DFT results

evGW0@PBEsol gives CsAuS [#63] a computed E_gap of 3.1 eV.

DD-r2SCANH predicts that Sn3ZrSe8 [#164] has a computed E_gap of 1.2 eV.